DFT results

Task: estimate the r2SCAN molecular dynamics result for the recoil ejection of Cl from the surface of Si0.5Ge0.5(100)-(2×1) with one H per dimer atom and 3.3 Cl per nm² substituted for H (outermost Cl coordinated to 1 Si of the surface, one run after a 5.075 eV kick straight out along the normal, lateral cell area 1.22 nm², 0 K).
Answer: kinetic energy of the Cl along the normal (at 10.13 fs) 4.16 eV, kinetic energy of the Cl along the normal (at 22.36 fs) 2.84 eV, kinetic energy of the Cl along the normal (at 35.56 fs) 1.86 eV, kinetic energy of the Cl along the normal (at 53.16 fs) 1.07 eV and kinetic energy of the Cl along the normal (at 77.36 fs) 0.68 eV